PBEsol gives delafossite PtCoO2 (remark: doubtful: two programs disagree under PBEsol) a mean magnitude of the group velocity on the Fermi surface of 6.626 10⁵ m/s. PBE gives CoPdGeSi (P4mm) a mean magnitude of the group velocity on the Fermi surface of 3.555 10⁵ m/s, a G_Hill of 42.33 GPa, an isotropic Young's modulus in the Voigt–Reuss–Hill (VRH) scheme of 116.3 GPa, an elastic constant C11 of 165.7 GPa, an elastic constant C12 of 155.3 GPa and an elastic constant C13 of 130.5 GPa. PBEsol predicts that MgZr3 (Pm-3m) (remark: doubtful) has a mean magnitude of the group velocity on the Fermi surface of 2.313 10⁵ m/s. PBEsol gives Fe3Co (Cmmm) a mean magnitude of the group velocity on the Fermi surface of 3.496 10⁵ m/s, a spin polarisation of the electronic states near the Fermi level of -11.08 % and a highest spin moment of any atom of 2.516 μ_B. r2SCAN predicts that ZrBr (R-3m) has a mean magnitude of the group velocity on the Fermi surface of 1.846 10⁵ m/s. LDA+SOC predicts that ZrSeTe (R3m) has a mean magnitude of the group velocity on the Fermi surface of 2.116 10⁵ m/s. WC gives NiAg3 (Pm-3m) a mean magnitude of the group velocity on the Fermi surface of 4.938 10⁵ m/s. PBEsol predicts that zirconium nitride (ZrN) (P6_3/mmc) (remark: doubtful) has a mean magnitude of the group velocity on the Fermi surface of 5.843 10⁵ m/s. LDA predicts that 1T-PtSSe has a mean magnitude of the group velocity on the Fermi surface of 4.153 10⁵ m/s. RPBE predicts that HfZrN2 (P-6m2) (remark: doubtful) has a mean magnitude of the group velocity on the Fermi surface of 5.731 10⁵ m/s. PBEsol predicts that YTh3 (Pm-3m) (remark: doubtful) has a mean magnitude of the group velocity on the Fermi surface of 3.333 10⁵ m/s. r2SCAN predicts that TiCo2Hg (Fm-3m) has a mean magnitude of the group velocity on the Fermi surface of 2.858 10⁵ m/s. PBE gives L12 LaPd3 a mean magnitude of the group velocity on the Fermi surface of 7.433 10⁵ m/s. WC gives MgAg (R-3m) (remark: doubtful) a mean magnitude of the group velocity on the Fermi surface of 10.72 10⁵ m/s. PBE gives NiCu2 (Immm) a mean magnitude of the group velocity on the Fermi surface of 4.562 10⁵ m/s. PBE predicts that hcp cadmium (P6_3/mmc) has a mean magnitude of the group velocity on the Fermi surface of 12.60 10⁵ m/s. PBE gives NiAg (Pm-3m) a mean magnitude of the group velocity on the Fermi surface of 2.278 10⁵ m/s and a highest spin moment of any atom of 0.212 μ_B. PW91 gives EuZn3 (Fm-3m) a mean magnitude of the group velocity on the Fermi surface of 2.840 10⁵ m/s and a highest spin moment of any atom of 6.603 μ_B. PBEsol predicts that IrPd (P4/mmm) (remark: doubtful) has a mean magnitude of the group velocity on the Fermi surface of 3.878 10⁵ m/s. LDA gives AuCu3-type ScIn3 (Pm-3m) (remark: doubtful) a mean magnitude of the group velocity on the Fermi surface of 6.020 10⁵ m/s. PBEsol gives PtNiCu2 (C2/m) (remark: doubtful) a mean magnitude of the group velocity on the Fermi surface of 4.213 10⁵ m/s. PBE gives titanium monosilicide (TiSi) (Cmmm) (remark: doubtful) a mean magnitude of the group velocity on the Fermi surface of 4.554 10⁵ m/s. revPBE predicts that Ag3Zn (Pm-3m) has a mean magnitude of the group velocity on the Fermi surface of 11.93 10⁵ m/s. BLYP predicts that Cu3Ni (Pm-3m) (remark: doubtful) has a mean magnitude of the group velocity on the Fermi surface of 5.131 10⁵ m/s. rev-vdW-DF2 gives silver (Ag) a mean magnitude of the group velocity on the Fermi surface of 14.23 10⁵ m/s. optB88-vdW predicts that GeAlAsSe (P4/mmm) (remark: doubtful) has a mean magnitude of the group velocity on the Fermi surface of 7.818 10⁵ m/s. rev-vdW-DF2 predicts that hafnium nitride (HfN) (P6_3/mmc) (remark: doubtful) has a mean magnitude of the group velocity on the Fermi surface of 4.992 10⁵ m/s. PBEsol predicts that Zr2Au (I4/mmm) has a mean magnitude of the group velocity on the Fermi surface of 4.321 10⁵ m/s. RPBE gives CoNiAl2 (P4/mmm) (remark: doubtful) a mean magnitude of the group velocity on the Fermi surface of 3.526 10⁵ m/s. PBE predicts that PtCu3 (Pm-3m) (remark: doubtful) has a mean magnitude of the group velocity on the Fermi surface of 5.367 10⁵ m/s. revPBE predicts that 1T-palladium ditelluride (remark: doubtful) has a mean magnitude of the group velocity on the Fermi surface of 6.018 10⁵ m/s. WC predicts that AgCuAl2 (P4mm) (remark: doubtful) has a mean magnitude of the group velocity on the Fermi surface of 7.732 10⁵ m/s.